With r2SCAN+rVV10, we obtain for ReGaGe [P4/nmm] a volume of 14.3 A^3/atom. With r2SCAN+D4, we obtain for LuHfIr6Te4 [P-3m1] a volume of 20.3 A^3/atom.